First-principles data

| Formula | System | Functional | Remark | Result |
|---|---|---|---|---|
| clean (110) facet of W | tetrakis(ethylmethylamido)hafnium adsorbed on a full inhibitor layer of aniline (bound by aniline → C6H6N* + ½ H2; 2.7 per nm²), less one molecule per cell,, 1.48 nm² surface unit cell | transition-state theory on rev-vdW-DF2//r2SCAN+rVV10 | not checked against measurements; with estimated vibrations | Arrhenius activation energy of molecular desorption at 250 °C 0.94 eV; log10 of the rate coefficient for molecular desorption in s⁻¹ at 150 °C 9.2; log10 of the rate coefficient for molecular desorption in s⁻¹ at 250 °C 11.3; log10 of the rate coefficient for molecular desorption in s⁻¹ at 350 °C 12.8 |
| amorphous HfO2 with 6.7 OH/nm² | reaction O-H* + SiH3Cl → O-SiH3* + HCl, 1.19 nm² surface unit cell | ωB97M-V//r2SCAN+rVV10 | not checked against measurements; one patch of a glass that a learned potential made | reaction energy between isolated reactants and isolated products, surface annealed -0.33 eV |